Computed values

Ti2Ge3Si in C2221, gallium in an interstitial position by r²SCAN (remark: with the framework broken) → binding energy (BE) of one additional Ga atom -3.04 eV
Sm3Co2Ge3 in Cmcm by PBEsol (remark: 4f moments left out) → total magnetic moment per atom 0.00 Bohr magnetons per atom
MgZnSe2 in Pmn21 by r²SCAN → hydrogenic donor ionization energy ED 40.4 meV, aB* of a hydrogen-like donor 22.2 angstrom, total (electronic + ionic) dielectric constant ε0 for screening of a point charge 8.0
LaTe3 in Cmcm by r2SCAN+rVV10 → interlayer sliding barrier 3.96 meV/Å², interlayer sliding barrier (at the harder gap if there are two) 3.96 meV/Å²
Gd4Zr3O12 in P-1 by HSE06 → calculated direct band gap 5.77 eV
Sr5Cu2N4 in P4/ncc by r²SCAN → formation enthalpy -0.62 eV per atom
Y3N2 in R-3m by r2SCAN+rVV10 (remark: the magnetic order is undecided) → site magnetic moment (max.) 0.10 Bohr magnetons, μ_0M_s 0.02 T, spin polarization ratio at the Fermi energy (absolute value) 8 %, energy advantage of parallel spin alignment over the best alternative arrangement 2 meV per magnetic atom
Nd2GeP in Cmcm by HSE06 → ρ 6.38 g/cc, energy above the convex hull of competing phases -4 meV per atom
MnAs2O6 in P-31m by r2SCAN+rVV10 → ρ 5.38 g/cc, energy above the convex hull of competing phases -35 meV per atom, cohesion energy 4.56 eV per atom
NiAs-type ScTe in P63/mmc, (10-10) surface by PBEsol → surface energy σ 0.71 J/m^2
Bi2SiO5 in Cmc21 by G0W0 with spin-orbit coupling → calculated band-gap energy 4.15 eV
MgCd11Zn4Se16 in I-42m by r2SCAN+rVV10 → formation enthalpy -0.79 eV per atom
Zn3BeS4 in R3m by r2SCAN+rVV10 → mean atomic volume 18.1 Å³/atom
CsTl5Bi2 in Immm by r²SCAN → mean atomic volume 37.3 Å³/atom
Sc3GaO6 in R-3 by r2SCAN, harmonic → lowest zone-centre optical mode frequency calculated with r2SCAN (negative if imaginary) 149 cm^-1, largest vibrational wavenumber at the Brillouin-zone centre (r2SCAN, LO shift omitted) 693 cm^-1, ω_min at cell-doubling q-points (r2SCAN, negative if imaginary) 105 cm^-1, r2SCAN most negative phonon frequency (0 if no imaginary modes) 0 cm^-1, highest r2SCAN phonon frequency 726 cm^-1, average phonon frequency (r2SCAN) 378 cm^-1
PbAl2Ge2O8 in P-3 by r2SCAN+rVV10 → ρ 4.67 g/cc, energy above the convex hull of competing phases 54 meV per atom, cohesion energy 5.52 eV per atom
HfAg in P4/nmm by derived from r2SCAN, and from the RPA on the lowest face (on RPBE's orbitals, with r2SCAN's relaxation) → product of shear modulus and interatomic spacing divided by the surface energy in the random phase approximation 9.7
Rb2VO3 in Cmce by r2SCAN+U → ρ 3.84 g/cc, energy above the convex hull of competing phases 53 meV per atom
CaLaFeMoO6 in Pc by r2SCANh → calculated band-gap energy 0.88 eV
Mg2Ag6Al in P42/mnm by r²SCAN → compression modulus 91 GPa
AgCu2SbSe4 in I-42m by the study of doping limits (r2SCAN+rVV10, against HSE06's band edges) → E_pin(p-type) − E_VBM -0.69 eV
CaNbO4 in P-1 by HSE06 → calculated direct band gap 4.76 eV, calculated SOC-corrected band gap 4.70 eV
Ti3Si4 in Cmcm by r²SCAN → formation enthalpy -0.58 eV per atom
rhombohedral BiFeO3, neutral vacant oxygen site, O-rich growth conditions by r2SCAN+U → formation energy 3.86 eV